1. In1 Mg2 Pt3 (Cmmm): r2SCAN+rVV10 bulk modulus B 157 GPa
2. ordered Hf$_{0.2}$Zr$_{0.8}$C (I4/mmm): DFT-PBEsol bulk modulus B 239 GPa
3. AuScO2 (P63/mmc): r2SCAN+rVV10 bulk modulus B 155 GPa
4. Ag4 Ga1 Mg3 (R$\bar{3}$m): DFT-r2SCAN bulk modulus B 77 GPa
5. Hf2 O1 Zr1 (Cc): DFT-r2SCAN bulk modulus B 152 GPa
6. Cd2 N1 Ta3 (P4$_1$32): DFT-r2SCAN bulk modulus B 203 GPa
7. Cu2ZnGeTeS3 (P1): r2SCAN+rVV10 bulk modulus B 76 GPa
8. As2 P1 Pt4 Sr2 (I$\bar{4}$m2): DFT-r2SCAN bulk modulus B 117 GPa
9. Cu3 Mn3 O8 (C2/m): DFT-r2SCAN bulk modulus B 170 GPa
10. ScHf3O (Pm-3m): DFT-r2SCAN bulk modulus B 126 GPa
11. antiperovskite Mn$_3$NiN (Pm$\bar{3}$m): DFT-r2SCAN bulk modulus B 137 GPa
12. Cu4 Gd1 Si4 Zr1 (P4/mmm): DFT-r2SCAN bulk modulus B 138 GPa